Simulation summary

Calculations on CsBiHf2S6 (Pnma, orthorhombic) with r2SCAN+rVV10 yield a formation enthalpy of -1.5 eV per atom.
Calculations on Ca7Bi2SiO6 (Ccce, orthorhombic) with r2SCAN yield a formation enthalpy of -2.5 eV per atom.
Calculations on Hf3GeO8 (P-43m, cubic) with DD-r2SCANH with spin-orbit coupling yield a DD-r²SCANH direct–fundamental gap difference E_g,dir − E_g of 0.03 eV.
With r2SCAN, we obtain for the (103) surface of Y2HfS5 (Pnma) a specific surface energy of 0.7 J m-2.
Calculations on a Pt4AlGe2Si(20-1) slab (P21, monoclinic) with r2SCAN yield a specific surface energy of 1.4 J m-2.
With r2SCAN+rVV10, we obtain for a neutral Se vacancy defect in CdThSe3 (Cmcm, orthorhombic) a change in total supercell magnetisation on introducing a vacancy of 0.00 Bohr magnetons.
With r2SCAN, we obtain for a Mn2Pd5I(001) slab (P-4m2, tetragonal) a specific surface energy of 0.0 J m-2.
With r2SCAN, we obtain for Ba3MgAu5 (Pnma, orthorhombic) a B_0 of 41 GPa.
Calculations on Cs2CdZnSc2Se3S3 (Amm2, orthorhombic) with r2SCAN yield a B_0 of 31 GPa.
With the study of a defect (r2SCAN, against HSE06's band edges), we obtain for a Mg-on-Sc substitution in AgScBr4 (Cmmm, orthorhombic) an energy of formation of the defect with the Fermi energy at the gap centre, in the growth limit that favours it of -0.07 eV.
With r2SCAN, we obtain for CaLuCuS3 (Pnma) a formation enthalpy of -1.9 eV per atom.
Calculations on LiHgBO3 (C2/c) with DD-RSH-CAM with spin-orbit coupling yield a calculated bandgap of 4.4 eV.
With r2SCAN+rVV10, we obtain for a Na2S·5H2O(110) slab (Cmcm, orthorhombic) a specific surface energy of 0.4 J m-2.
With r2SCAN, we obtain for a Mg3BeGa8Te16(111) slab (P-4, tetragonal) a specific surface energy of 0.4 J m-2.
With r2SCAN, we obtain for Mn7Ge4 (P63/mmc, hexagonal) a G-modulus of 57 GPa and a modulus of elasticity of 136 GPa.
With r2SCAN, we obtain for Pd4Sb (C2/m) a volume per atom of 16 Å³ per atom.
Calculations on La4IrP2F2 (R-3m, rhombohedral) with r2SCAN yield a formation enthalpy of -2.3 eV per atom.
Calculations on a Li3IrPd4Cd4In4(100) slab (P-43m, cubic) with r2SCAN+rVV10 yield a specific surface energy of 1.3 J m-2.
Calculations on AgMg6GaS8 (Cm, monoclinic) with HSE06 yield a formation enthalpy of -1.3 eV per atom.
Calculations on KLiBa2Th4CO3F12 (Cmmm, orthorhombic) with r2SCAN+rVV10 yield a volume per atom of 15 Å³ per atom.
With r2SCAN+rVV10, we obtain for ZnGeP2 (ZGP) (R3m, rhombohedral) a calculated density of 4.18 g/cm³, an energy relative to competing phases of 93 meV atom⁻¹, a cohesive energy of the solid of 3.40 eV per atom and an electronic density of states at the Fermi level N(E_F) of 0.08 per eV per atom. Experiment gives ZnGeP2 (chalcopyrite, I-42d) a density of 4.17 g/cm³.
Calculations on the (111) surface of Cs6Ga13Ge13As8 (F-43m) with r2SCAN yield a specific surface energy of 0.4 J m-2.
With PBEsol, we obtain for Nb3WIr2Pt6 (Pmm2, orthorhombic) a formation enthalpy of -0.6 eV per atom.
With r2SCAN, we obtain for Ho2ScRu2Si3 (Amm2) a formation enthalpy of -0.9 eV per atom.